Simulation summary

1. isolated Zr adatom at the B-type step (triangular microfacet) on Pd(111): RPBE (remark: the adatom is metastable, as it's lower once it enters or rearranges the surface; the slab's magnetism may be an artefact) relative energy of the lower-edge step site (terrace = 0) -1.151 eV
2. a single Mg adatom at a close-packed step of Ir(100): PBEsol relative energy of the lower-edge step site (terrace = 0) -0.327 eV